Compound, Space group, System, Functional, Mean distance to the nearest neighbour [Å], Distance between the film's outermost nuclei [Å], Shortest distance between two atoms [Å]
tetragonal TaWO₄(1 1 0) slab, I4₁md, 4.9 Å thick film, DFT (PBEsol), 1.922, 5.156, 1.879